Calculated properties

| Formula | Symmetry | Theory | Heat of formation [eV per atom] |
|---|---|---|---|
| Mg2FeO4 | Fd-3m | r2SCAN+U | -2.21 |
| Ba$_{4}$CN$_{4}$ | No. 62 | DFT (r2SCAN) | -0.77 |
| ZnCu$_{2}$F$_{8}$ | No. 14 | DFT (r2SCAN) | -1.82 |
| Tc$_{2}$Ra$_{3}$O$_{8}$ | No. 166 | DFT (r2SCAN) | -2.32 |
| BaCo2SbF8 | P-1 | r2SCAN+U | -2.51 |
| FeV3Sb2(PO4)6 | P1 | r2SCAN+U | -2.31 |
| TlNaCsBr$_{3}$ | No. 11 | r2SCAN+rVV10 | -1.54 |
| Sn$_{6}$InBa | No. 38 | DFT (r2SCAN) | -0.16 |